DFT results

Calculations on GaAl2B2P5 (space group R3m) with PBEsol yield an onset of the high-absorption region (α ≥ 10/μm) of 2.757 eV, a reflectivity at 589 nm of 32.84 %, a 589 nm refractive index of 3.682, an imaginary refractive index (589 nm) of 0.101, a 193 nm refractive index of 1.532 and an imaginary refractive index (193 nm) of 2.988.
With PBEsol, we obtain for Cr3W3Ge2 (space group R32) (remark: without LO-TO splitting) a highest optical phonon frequency at Γ of 300 cm-1.
With PET-OMAD-S (machine-learned potential), we obtain for Ag2Al (space group C2/c) an average volume per atom of 16.0 A^3/atom.
Calculations on Heusler ZrRh2Sn (space group Fm-3m) with WC yield a near-Fermi-level density of states (DOS, window half-width ≈ 0.2 eV) of 0.932 states/eV per atom and a mean magnitude of the group velocity on the Fermi surface of 2.918 10⁵ m/s.
Calculations on CdZn4SeTe4 (space group Cm) with SevenNet-l3i5 (machine-learned potential) yield an E_f of -0.50 eV atom⁻¹.
Calculations on C8H2Cl4O4 (space group C2/m) with PET-OMat-S+D3(BJ) (machine-learned potential) (remark: doubtful: it relaxed to a cell whose proportions differ from the given one's by over 8%) yield an average volume per atom of 14.9 A^3/atom.
Calculations on LiLu2NbO6 (space group P21/c) ((010) biaxial strain, ε = -1.6%) with PBEsol (remark: doubtful) yield a hole eff. mass (directional harmonic avg.) of 2.850 m_0.
With TPSS, we obtain for CdZnHfSe4 (space group I-4) a calculated minimum direct energy gap of 2.129 eV.
With PBEsol, we obtain for Fe6PtPd (space group Fm-3m) (+1.5% uniaxial strain along [001]) a strain-induced change in total energy of 0.498 meV/atom and an applied uniaxial stress (σ > 0 for tension) of 1.013 GPa.
Calculations on V2GaC MAX phase (+0.5% strain applied along the [1-100] axis) with HSE06 yield a near-Fermi-level density of states (DOS, window half-width ≈ 0.2 eV) of 0.432 states/eV per atom.
Calculations on Hf2CAs (space group P63/mmc) ((0001) biaxial strain, ε = +1%) with HSE06 yield an average volume per atom of 16.0 A^3/atom.
Calculations on Mg2HgZnS4 (space group P3m1) with PBEsol (remark: doubtful) yield a mean high-frequency relative permittivity of 5.722 and a mean long-wavelength refractive index of 2.392.